Calculated properties

TiMo5Al2 (P-4m2), neutral Ti-on-Al antisite, 32-atom cell, from the pure elements by r2SCAN => formation enthalpy 0.76 eV